{"compound": "amorphous In-Ga-Zn-O (In:Ga:Zn = 2:1:2)", "system": "O atom (bonded to 2 In and 1 Ga at 1.83 to 2.15 Å) (the higher in coupling of 2 such), defect-free quenched configuration #7", "method": "HSE06 on r2SCAN geometries", "remark": "such values missed their lab check; a learned potential made the glass", "quadrupole coupling C_Q of ¹⁷O [MHz]": 5.91}
{"compound": "amorphous In-Ga mixed oxide with a molar In-to-Ga ratio of 1:2", "system": "O atom (bonded to 3 Ga; 2.72 Å from the defect) at interstitial H (charge -1; as H on metal; nearest metals Ga at 1.5 Å, Ga at 2.5 Å, Ga at 3.0 Å, Ga at 3.1 Å and Ga at 3.3 Å)", "method": "LAK on r2SCAN geometries", "remark": "such values missed their lab check; a learned potential made the glass; usually not the lowest form at this charge", "quadrupole coupling C_Q of ¹⁷O [MHz]": 5.39}
{"compound": "amorphous In-Ga-Zn oxide (In:Ga:Zn = 1:4:1)", "system": "O atom (bonded to 2 Ga and 1 Zn; 3.87 Å from the defect) at an O vacancy holding two H (charge +2; as one H on metal and a hydroxyl; the missing O was bonded to 1 In, 1 Ga and 1 Zn; nearest metals Ga at 2.1 Å, Zn at 2.2 Å, In at 2.7 Å, Ga at 2.8 Å and Zn at 3.1 Å)", "method": "r²SCAN", "remark": "such values missed their lab check; a learned potential made the glass", "quadrupole coupling C_Q of ¹⁷O [MHz]": 6.19, "field-gradient asymmetry η": 0.24}
{"compound": "amorphous In-Zn mixed oxide with a molar In-to-Zn ratio of 2:1", "system": "O atom (bonded to 3 In and 1 Zn; 3.51 Å from the defect) at an O vacancy holding two H (charge 0; as two H on metals; the missing O was bonded to 4 In; nearest metals In at 1.9 Å, In at 2.1 Å, In at 2.4 Å, In at 2.6 Å and In at 3.4 Å)", "method": "HSE06 on r2SCAN geometries", "remark": "such values missed their lab check; a learned potential made the glass", "quadrupole coupling C_Q of ¹⁷O [MHz]": -2.49}
{"compound": "amorphous In-Ga mixed oxide with a molar In-to-Ga ratio of 2:1", "system": "O atom (bonded to 3 In and 1 Ga; 3.78 Å from the defect) at an O vacancy holding two H (charge 0; as two H on metals; the missing O was bonded to 1 In and 2 Ga; nearest metals Ga at 2.0 Å, Ga at 2.1 Å, In at 2.4 Å, In at 2.9 Å and Ga at 3.6 Å)", "method": "r²SCAN", "remark": "such values missed their lab check; a learned potential made the glass", "quadrupole coupling C_Q of ¹⁷O [MHz]": -2.80, "field-gradient asymmetry η": 0.42}
{"compound": "a-Ga2O3", "system": "O atom (bonded to 4 Ga; to 3 Ga without the defect; 3.15 Å from the defect) at an O vacancy holding two H (charge +2; as one H on metal and a hydroxyl; the missing O was bonded to 3 Ga; nearest metals Ga at 1.9 Å, Ga at 2.3 Å, Ga at 2.5 Å, Ga at 2.7 Å and Ga at 2.9 Å)", "method": "HSE06 on r2SCAN geometries", "remark": "such values missed their lab check; a learned potential made the glass", "quadrupole coupling C_Q of ¹⁷O [MHz]": -2.01}
{"compound": "amorphous In-Ga mixed oxide with a molar In-to-Ga ratio of 1:1", "system": "O atom (bonded to 2 In and 1 Ga; 2.98 Å from the defect) at an O vacancy holding one H (charge -1; as H on metal; the missing O was bonded to 3 In and 1 Ga; nearest metals In at 1.6 Å, Ga at 1.7 Å, In at 2.4 Å, In at 2.4 Å and Ga at 3.6 Å)", "method": "r²SCAN", "remark": "such values missed their lab check; a learned potential made the glass; metals trap two of the electrons, and in HSE06 such forms are almost never as stable as charge +1", "quadrupole coupling C_Q of ¹⁷O [MHz]": 5.25, "field-gradient asymmetry η": 0.60}
{"compound": "amorphous In-Ga-Zn oxide (In:Ga:Zn = 1:3:2)", "system": "O atom (bonded to 1 In and 2 Zn; 2.84 Å from the defect) at an O vacancy holding one H (charge +1; as H on metal; the missing O was bonded to 2 In, 1 Ga and 1 Zn; nearest metals In at 2.0 Å, Zn at 2.1 Å, In at 2.4 Å, Ga at 3.0 Å and Ga at 3.3 Å)", "method": "r²SCAN", "remark": "such values missed their lab check; a learned potential made the glass", "quadrupole coupling C_Q of ¹⁷O [MHz]": 3.65, "field-gradient asymmetry η": 0.55}
{"compound": "amorphous In2O3", "system": "O atom (bonded to 4 In; 2.98 Å from the defect) at an O vacancy with one H 2.5 Å away (charge -1; as H on metal; the missing O was bonded to 3 In; the metals nearest to the vacant site are In at 1.7 Å, In at 2.0 Å, In at 2.5 Å, In at 3.3 Å and In at 4.0 Å)", "method": "LAK on r2SCAN geometries", "remark": "such values missed their lab check; a learned potential made the glass; it may ionize in a larger cell; metals trap two of the electrons, and in HSE06 such forms are almost never as stable as charge +1", "quadrupole coupling C_Q of ¹⁷O [MHz]": 1.70}
{"compound": "amorphous In-Zn mixed oxide with a molar In-to-Zn ratio of 1:1", "system": "O atom (bonded to 4 In; 3.10 Å from the defect) at an O vacancy holding one H (charge -1; as H on metal; the missing O was bonded to 3 In; nearest metals In at 2.1 Å, In at 2.2 Å, In at 2.3 Å, Zn at 3.1 Å and Zn at 3.2 Å)", "method": "HSE06 on r2SCAN geometries", "remark": "such values missed their lab check; a learned potential made the glass; it may ionize in a larger cell; metals trap two of the electrons, and in HSE06 such forms are almost never as stable as charge +1", "quadrupole coupling C_Q of ¹⁷O [MHz]": -4.36}
{"compound": "amorphous InGaZnO4 of low density (5.24 g/cm³)", "system": "O atom (neighbours Ga at 1.84 Å (which has 4 O), Zn at 1.87 Å (3 O), Zn at 1.90 Å (3 O); 3.25 Å from the defect) at an O vacancy with one H 2.5 Å away (charge -1; as H on metal; the missing O was bonded to 1 In and 2 Zn; the metals nearest to the vacant site are Zn at 1.2 Å, In at 1.9 Å, Zn at 2.8 Å, Ga at 3.1 Å and Ga at 3.4 Å)", "method": "LAK on r2SCAN geometries", "remark": "such values missed their lab check; a learned potential made the glass; metals trap two of the electrons, and in HSE06 such forms are almost never as stable as charge +1", "quadrupole coupling C_Q of ¹⁷O [MHz]": 4.82, "field-gradient asymmetry η": 0.24}
{"compound": "amorphous Ga-Zn mixed oxide with a molar Ga-to-Zn ratio of 2:1", "system": "O atom (bonded to 2 Ga and 1 Zn; 1.62 Å from the defect) at interstitial H (charge +1; as a hydroxyl; nearest metals Ga at 2.4 Å, Zn at 2.5 Å, Zn at 2.6 Å, Ga at 2.7 Å and Ga at 3.0 Å)", "method": "LAK on r2SCAN geometries", "remark": "such values missed their lab check; a learned potential made the glass; includes a lasting rearrangement of the glass", "quadrupole coupling C_Q of ¹⁷O [MHz]": 3.55}
{"compound": "amorphous In-Ga mixed oxide with a molar In-to-Ga ratio of 3:1", "system": "O atom (bonded to 3 In and 1 Ga; 3.43 Å from the defect) at an O vacancy holding one H (charge -1; as H on metal; the missing O was bonded to 3 In and 1 Ga; nearest metals In at 1.9 Å, In at 2.0 Å, Ga at 2.1 Å, In at 2.7 Å and Ga at 3.7 Å)", "method": "LAK on r2SCAN geometries", "remark": "such values missed their lab check; a learned potential made the glass; it may ionize in a larger cell; metals trap two of the electrons, and in HSE06 such forms are almost never as stable as charge +1", "quadrupole coupling C_Q of ¹⁷O [MHz]": 1.55}
{"compound": "amorphous In-Ga oxide (In:Ga = 1:5)", "system": "O atom (bonded to 1 In and 2 Ga; 3.81 Å from the defect) at an O vacancy holding one H (charge +1; as H on metal; the missing O was bonded to 3 Ga; nearest metals Ga at 1.8 Å, Ga at 1.9 Å, Ga at 2.2 Å, Ga at 3.6 Å and Ga at 3.8 Å)", "method": "r²SCAN", "remark": "such values missed their lab check; a learned potential made the glass", "quadrupole coupling C_Q of ¹⁷O [MHz]": 4.89, "field-gradient asymmetry η": 0.46}
{"compound": "amorphous In-Ga-Zn-O (In:Ga:Zn = 4:1:1)", "system": "O atom (bonded to 2 In and 1 Ga; 3.32 Å from the defect) at an O vacancy (charge 0; the missing O was bonded to 4 In; nearest metals In at 1.6 Å, In at 1.9 Å, In at 2.0 Å, In at 2.7 Å and In at 3.6 Å)", "method": "r²SCAN", "remark": "such values missed their lab check; a learned potential made the glass", "quadrupole coupling C_Q of ¹⁷O [MHz]": 5.21, "field-gradient asymmetry η": 0.13}
{"compound": "amorphous In-Ga-Zn-O (In:Ga:Zn = 2:1:3)", "system": "O atom (bonded to 4 Zn; 2.77 Å from the defect) at an O vacancy holding one H (charge -1; as H on metal; the missing O was bonded to 1 In and 2 Zn; nearest metals Zn at 1.2 Å, In at 1.8 Å, Zn at 2.0 Å, Zn at 3.2 Å and Zn at 3.3 Å)", "method": "HSE06 on r2SCAN geometries", "remark": "such values missed their lab check; a learned potential made the glass; it may ionize in a larger cell; metals trap two of the electrons, and in HSE06 such forms are almost never as stable as charge +1", "quadrupole coupling C_Q of ¹⁷O [MHz]": 2.08}
{"compound": "amorphous In-Ga-Zn oxide (In:Ga:Zn = 3:1:2)", "system": "O atom (bonded to 3 In and 1 Zn; 2.69 Å from the defect) at an O vacancy with one H 2.1 Å away (charge -1; as H on metal; the missing O was bonded to 3 In; the metals nearest to the vacant site are In at 1.8 Å, In at 2.1 Å, In at 2.5 Å, In at 3.7 Å and In at 3.7 Å)", "method": "HSE06 on r2SCAN geometries", "remark": "such values missed their lab check; a learned potential made the glass; the structure isn't a minimum in HSE06; it may ionize in a larger cell; metals trap two of the electrons, and in HSE06 such forms are almost never as stable as charge +1", "quadrupole coupling C_Q of ¹⁷O [MHz]": 0.94}
{"compound": "amorphous In-Ga-Zn-O (In:Ga:Zn = 3:2:1)", "system": "O atom (bonded to 2 In and 1 Ga; 2.39 Å from the defect) at an O vacancy (charge 0; the missing O was bonded to 3 In; nearest metals In at 1.9 Å, In at 1.9 Å, In at 2.5 Å, In at 3.0 Å and Ga at 3.4 Å)", "method": "HSE06 on r2SCAN geometries", "remark": "such values missed their lab check; a learned potential made the glass", "quadrupole coupling C_Q of ¹⁷O [MHz]": 6.09}
{"compound": "amorphous In-Ga-Zn-O (In:Ga:Zn = 3:1:1)", "system": "O atom (bonded to 2 In and 2 Zn at 1.96 to 2.21 Å), defect-free quenched configuration #5", "method": "r²SCAN", "remark": "such values missed their lab check; a learned potential made the glass", "quadrupole coupling C_Q of ¹⁷O [MHz]": 1.83, "field-gradient asymmetry η": 0.23}
{"compound": "amorphous In-Zn mixed oxide with a molar In-to-Zn ratio of 1:3", "system": "O atom (bonded to 3 In and 1 Zn; 3.12 Å from the defect) at an O vacancy (charge +2; the missing O was bonded to 2 In and 2 Zn; nearest metals In at 2.4 Å, In at 2.5 Å, Zn at 2.5 Å, Zn at 2.9 Å and Zn at 2.9 Å)", "method": "HSE06 on r2SCAN geometries", "remark": "such values missed their lab check; a learned potential made the glass", "quadrupole coupling C_Q of ¹⁷O [MHz]": -5.07}
{"compound": "amorphous In-Ga-Zn-O (In:Ga:Zn = 2:1:1)", "system": "O atom (bonded to 1 In, 1 Ga and 1 Zn; 3.64 Å from the defect) at an O vacancy holding one H (charge +1; as H on metal; the missing O was bonded to 3 In and 1 Zn; nearest metals In at 2.0 Å, Zn at 2.0 Å, In at 2.3 Å, In at 2.4 Å and Ga at 3.2 Å)", "method": "HSE06 on r2SCAN geometries", "remark": "such values missed their lab check; a learned potential made the glass", "quadrupole coupling C_Q of ¹⁷O [MHz]": 5.24}
{"compound": "amorphous In-Ga-Zn-O (In:Ga:Zn = 5:1:6)", "system": "O atom (bonded to 3 In and 1 Zn; 2.90 Å from the defect) at interstitial H (charge -1; as a hydroxyl; nearest metals Zn at 2.3 Å, Zn at 2.6 Å, In at 2.7 Å, In at 2.9 Å and In at 2.9 Å)", "method": "LAK on r2SCAN geometries", "remark": "such values missed their lab check; a learned potential made the glass; it may ionize in a larger cell; metals trap two of the electrons, and in HSE06 such forms are almost never as stable as charge +1; includes a lasting rearrangement of the glass", "quadrupole coupling C_Q of ¹⁷O [MHz]": 3.18}
{"compound": "amorphous In-Ga-Zn-O (In:Ga:Zn = 1:2:1)", "system": "O atom (bonded to 2 In, 1 Ga and 1 Zn at 1.94 to 2.38 Å), defect-free quenched configuration #7", "method": "r²SCAN", "remark": "such values missed their lab check; a learned potential made the glass", "quadrupole coupling C_Q of ¹⁷O [MHz]": -1.81, "field-gradient asymmetry η": 0.84}
{"compound": "amorphous In-Zn mixed oxide with a molar In-to-Zn ratio of 5:1", "system": "O atom (bonded to 3 In and 1 Zn; 3.58 Å from the defect) at an O vacancy (charge +2; the missing O was bonded to 3 In; nearest metals In at 1.9 Å, In at 2.1 Å, In at 3.0 Å, In at 3.6 Å and In at 3.7 Å)", "method": "HSE06 on r2SCAN geometries", "remark": "such values missed their lab check; a learned potential made the glass; includes a lasting rearrangement of the glass", "quadrupole coupling C_Q of ¹⁷O [MHz]": -2.90}
{"compound": "amorphous Ga-Zn mixed oxide with a molar Ga-to-Zn ratio of 5:1", "system": "O atom (bonded to 3 Ga at 1.84 to 2.02 Å), defect-free quenched configuration #4", "method": "r²SCAN", "remark": "such values missed their lab check; a learned potential made the glass", "quadrupole coupling C_Q of ¹⁷O [MHz]": -4.80, "field-gradient asymmetry η": 0.77}
{"compound": "amorphous Ga-Zn mixed oxide with a molar Ga-to-Zn ratio of 1:1", "system": "O atom (bonded to 2 Ga and 1 Zn; 2.90 Å from the defect) at an O vacancy holding one H (charge +1; as H on metal; the missing O was bonded to 2 Ga and 1 Zn; nearest metals Ga at 1.8 Å, Ga at 2.7 Å, Zn at 3.0 Å, Zn at 3.5 Å and Ga at 3.6 Å)", "method": "LAK on r2SCAN geometries", "remark": "such values missed their lab check; a learned potential made the glass", "quadrupole coupling C_Q of ¹⁷O [MHz]": 5.19}
{"compound": "amorphous In-Zn mixed oxide with a molar In-to-Zn ratio of 1:5", "system": "O atom (bonded to 4 Zn; 3.18 Å from the defect) at interstitial H (charge -1; as H on metal; nearest metals Zn at 1.7 Å, Zn at 1.7 Å, Zn at 1.9 Å, Zn at 3.1 Å and Zn at 3.2 Å)", "method": "r²SCAN", "remark": "such values missed their lab check; a learned potential made the glass; usually not the lowest form at this charge; the sign means little, as η is near 1", "quadrupole coupling C_Q of ¹⁷O [MHz]": -3.04, "field-gradient asymmetry η": 0.97}
{"compound": "amorphous In-Ga-Zn-O (In:Ga:Zn = 5:1:3)", "system": "O atom (bonded to 3 In and 1 Zn; to 4 In without the defect; 1.46 Å from the defect) at an O vacancy with one H 3.7 Å away (charge +1; as H on metal; the missing O was bonded to 3 In and 1 Zn; the metals nearest to the vacant site are Zn at 1.6 Å, In at 2.1 Å, In at 2.6 Å, Zn at 3.0 Å and In at 3.0 Å)", "method": "r²SCAN", "remark": "such values missed their lab check; a learned potential made the glass; the sign means little, as η is near 1", "quadrupole coupling C_Q of ¹⁷O [MHz]": 3.02, "field-gradient asymmetry η": 0.98}
{"compound": "amorphous Ga-Zn mixed oxide with a molar Ga-to-Zn ratio of 1:5", "system": "O atom (bonded to 4 Zn; 3.08 Å from the defect) at an O vacancy holding two H (charge +2; as one H on metal and a hydroxyl; the missing O was bonded to 1 Ga and 3 Zn; nearest metals Ga at 1.7 Å, Zn at 2.1 Å, Zn at 2.1 Å, Zn at 2.3 Å and Zn at 3.4 Å)", "method": "r²SCAN", "remark": "such values missed their lab check; a learned potential made the glass", "quadrupole coupling C_Q of ¹⁷O [MHz]": -1.38, "field-gradient asymmetry η": 0.77}
{"compound": "amorphous In-Ga-Zn-O (In:Ga:Zn = 1:1:4)", "system": "O atom (bonded to 2 In and 2 Zn; 3.36 Å from the defect) at an O vacancy (charge +2; the missing O was bonded to 1 In and 2 Zn; nearest metals Zn at 1.9 Å, Zn at 2.2 Å, Zn at 2.6 Å, In at 3.0 Å and In at 3.4 Å)", "method": "HSE06 on r2SCAN geometries", "remark": "such values missed their lab check; a learned potential made the glass", "quadrupole coupling C_Q of ¹⁷O [MHz]": -2.47}
{"compound": "amorphous Ga-Zn mixed oxide with a molar Ga-to-Zn ratio of 1:2", "system": "O atom (bonded to 2 Ga and 1 Zn at 1.84 to 1.91 Å), defect-free quenched configuration #5", "method": "HSE06 on r2SCAN geometries", "remark": "such values missed their lab check; a learned potential made the glass", "quadrupole coupling C_Q of ¹⁷O [MHz]": 4.89}
{"compound": "amorphous In-Ga-Zn-O (In:Ga:Zn = 1:3:6)", "system": "O atom (bonded to 2 Ga and 1 Zn at 1.82 to 1.97 Å), defect-free quenched configuration #6", "method": "HSE06 on r2SCAN geometries", "remark": "such values missed their lab check; a learned potential made the glass", "quadrupole coupling C_Q of ¹⁷O [MHz]": 4.43}